PET-OMat-S+D3(BJ) (machine-learned potential) run on ordered SrZr0.5Ti0.5O3 [Fm-3m], +2% biaxial strain in the (111) plane, other dimensions held finished: energy relative to the unstrained cell = 12.22 meV/atom, mean in-plane stress, positive in tension = 7.130 GPa